Calculated properties

## CaCl2-type calcium bromide
GGA-PBEsol results
longest Ca bond length in the first coordination shell: 2.891 Å

## Nb5C2N3 (#12)
r²SCAN results
D(E) averaged from about 0.2 eV below to about 0.2 eV above EF: 0.410 states/eV per atom